Simulation summary

The Pt_Zr defect in baddeleyite (ZrO2) (charge -1, spin 1/2, about C1 symmetry, nucleus: Pt with 6 O at 1.98 to 2.29 Å, part of the defect and with the most spin) was studied in HSE (remark: transition-metal guests' couplings missed their lab check; this charge is never the stable one; much of the isotropic part may be the PAW potential's error; the orbital term is left out, and may be large), where its principal component of A(¹⁹⁵Pt) with the smallest absolute value equals 43.9 MHz, its ¹⁹⁵Pt hyperfine A-tensor eigenvalue of intermediate magnitude equals 126 MHz, its largest-magnitude principal value of the ¹⁹⁵Pt hyperfine tensor equals 825 MHz and its core contribution to the ¹⁹⁵Pt Fermi-contact term (A1c) equals -1341 MHz.